r²SCAN+D3(BJ) predicts that W₃MoS₂Se₆ (Pmm2, no. 25) has an E_f of -0.74 eV per atom.
r²SCAN+SOC gives Mg₂Hg₃S₄Se (R3m, no. 160) an E_f of -0.80 eV per atom.
r2SCAN gives MgCaS₂ (R3̄m, no. 166) an E_f of -2.04 eV per atom.
AM05 gives Ba3S2Te (P-3m1) an E_f of -1.94 eV per atom.
r2SCAN predicts that GdTeCl (P4/nmm) has an E_f of -2.05 eV per atom.
HSE06 gives Ni₃PdAg (C2/c, no. 15) (remark: doubtful: the cell isn't fully relaxed) an E_f of -0.09 eV per atom.
PET-OMAD-S (machine-learned potential) gives Ca₂AuP (Fm3̄m, no. 225) an E_f of -0.93 eV per atom.
r²SCAN+rVV10 gives KSnFI₂ (P2₁/m, no. 11) an E_f of -1.76 eV per atom.